Simulation summary

In<sub>3</sub>K<sub>2</sub> [I4/mmm]
functional: r2SCAN meta-GGA
remark: doubtful: it includes the strain energy of another functional's geometry
energy of formation: -0.26 eV/atom

SnPd<sub>2</sub>Pt<sub>2</sub> [C2/m]
functional: DFT (PBEsol)
energy of formation: -0.35 eV/atom

tolovkite (IrSbS)
functional: DFT-LDA
remark: doubtful: it includes the strain energy of another functional's geometry
energy of formation: -0.61 eV/atom

CuGeNO [Pmc2<sub>1</sub>]
functional: SevenNet-l3i5 (machine-learned potential)
energy of formation: -0.52 eV/atom

Ga<sub>2</sub>MnMo<sub>3</sub>C<sub>2</sub> [P3m1]
functional: DFT (PBEsol)
energy of formation: -0.20 eV/atom

Sn<sub>8</sub>Pt<sub>3</sub>Pd [Pm-3m]
functional: PET-MAD-S 1.6 (machine-learned potential)
energy of formation: -0.41 eV/atom

Zn<sub>2</sub>CaRb<sub>2</sub>Se<sub>3</sub>S [Cm]
functional: r2SCAN meta-GGA
energy of formation: -1.41 eV/atom

InMg<sub>2</sub>SrGe [I4mm]
functional: r2SCAN+SOC
energy of formation: -0.47 eV/atom